With r²SCAN on HSE06 geometries, we obtain for Ir on Hf's site in monoclinic HfO2 (space group P21/c) (charge +2, spin 3/2, about C1 symmetry, nucleus: Ir with 6 O at 1.86 to 2.01 Å, part of the defect and with the most spin) (remark: transition-metal guests' couplings missed their lab check; the ground state is unsure; the orbital term is left out, and may be large; the isotropic part lacks core polarization; in a test radical the isotropic part was over 25% off the all-electron value) an anisotropic ¹⁹³Ir hyperfine constant b (A∥ = a + 2b) of 1.23 MHz.

Calculations on the point defect Ir_Ti in rutile (titanium dioxide) (charge +3, spin 1, about D2h symmetry, nucleus: Ir with 6 O at 1.88 to 1.89 Å, part of the defect and with the most spin) with DD-PBE0 on HSE06 geometries (remark: transition-metal guests' couplings missed their lab check; the ground state is unsure; the orbital term is left out, and may be large; the isotropic part lacks core polarization) yield an anisotropic ¹⁹³Ir hyperfine constant b (A∥ = a + 2b) of 8.55 MHz.

With DD-PBE0 on HSE06 geometries, we obtain for the point defect Ir_i in beta-silicon nitride (charge +2, spin 1/2, about Ci symmetry, nucleus: Ir with 6 N at 2.26 to 2.54 Å, part of the defect and with the most spin) (remark: transition-metal guests' couplings missed their lab check; the orbital term is left out, and may be large; the isotropic part lacks core polarization) an anisotropic ¹⁹³Ir hyperfine constant b (A∥ = a + 2b) of 16.2 MHz.

Calculations on the point defect Ir_Si in 4H-silicon carbide (space group P6_3mc, hexagonal) (4H polytype, charge -1, spin 1, on the hexagonal site of Si, about Cs symmetry, nucleus: Ir with 4 C at 2.01 to 2.08 Å, part of the defect and with the most spin) with r²SCAN on HSE06 geometries (remark: transition-metal guests' couplings missed their lab check; the ground state is unsure; the orbital term is left out, and may be large; the isotropic part lacks core polarization; in a test radical the isotropic part was over 25% off the all-electron value) yield an anisotropic ¹⁹³Ir hyperfine constant b (A∥ = a + 2b) of -12.4 MHz.